First-principles data

With r2SCAN+rVV10, harmonic, we obtain for tetragonal AgGe4Te5 in I4/mmm, #139 a lowest cell-doubling phonon frequency (r2SCAN, negative if imaginary) of -86 cm^-1, a highest Γ-point phonon frequency without LO-TO splitting (r2SCAN) of 128 cm^-1, a lowest zone-centre optical mode frequency calculated with r2SCAN (negative if imaginary) of -82 cm^-1, a highest frequency in the r²SCAN phonon dispersion of 167 cm^-1 and a wavenumber of the largest imaginary mode at the r²SCAN level (written as negative, 0 if absent) of -86 cm^-1.
Calculations on Ca4PdO6 in R-3c (temperature: 300, mass of: Ca, mass: 87.6) with Boltzmann equation in the hybrid HSE06, with Ca's mass set to 87.6 yield a coherence fraction κC/κL at 300 K (HSE06 phonon BTE, one element's mass changed) of 16.07 %, a 4ph share of the total scattering rate of heat-carrying phonons at 300 K (HSE06 phonon BTE, mass substitution on one element) of 9.5 %, a κL-weighted median phonon MFP at 300 K (HSE06 BTE, one element's atomic mass modified) of 12.0 nm, a lattice thermal conductivity along the a axis at 300 K from the Boltzmann transport equation using HSE06, with the mass of one element altered of 2.61 W/(m K), a κL along b at 300 K (BTE, HSE06, one element's mass modified) of 2.61 W/(m K) and a κph parallel to c at 300 K from the Peierls–Boltzmann equation at the HSE06 level, with one element assigned a different mass of 4.02 W/(m K).